{"formula": "unsupported 5-cation-layer HfO2 (110) slab cleaved from the tetragonal P42/nmc phase", "case": "indexed on a 3.6 × 3.6 × 5.2 Å cell, bare, held to its symmetry", "xc": "r²SCAN+rVV10", "remark": "not checked against measurements; keeps its phase only while its symmetry is held", "eff. coordination no., cation layer 1 from the surface, avg. of both faces": 5.0, "eff. coordination no., cation layer 2 from the surface, avg. of both faces": 6.4, "eff. coordination no., cation layer 3 from the surface, avg. of both faces": 6.3}
{"formula": "Pca2_1 Hf0.5Zr0.5O2 (101) slab in vacuum (5 cation layers)", "case": "polar axis c, Hf and Zr in alternate planes, bare", "xc": "r²SCAN+rVV10", "remark": "not checked against measurements; it may have no barrier to the lower form; only metastable", "effective coordination number (ECN) in cation layer 1, counting from the positively polarised face": 5.2, "effective coordination number (ECN) in cation layer 2, counting from the positively polarised face": 6.5, "effective coordination number (ECN) in cation layer 3, counting from the positively polarised face": 6.8, "effective coordination number (ECN) in cation layer 4, counting from the positively polarised face": 6.1, "effective coordination number (ECN) in cation layer 5, counting from the positively polarised face": 4.7}